LiSbTe₂ (P3̄m1, #164) (-3% uniaxial strain along [0001], other dimensions held) was studied in vdW-DF-cx, where its lowest ω_opt(Γ) (< 0 if imaginary) equals 73.31 cm-1. Within MACE-MPA-0 (machine-learned potential), Mg3ZnO4 (Cmmm) (-3% biaxial strain in the (001) plane, other dimensions held) is found to have a lowest ω_opt(Γ) (< 0 if imaginary) of 158.7 cm-1.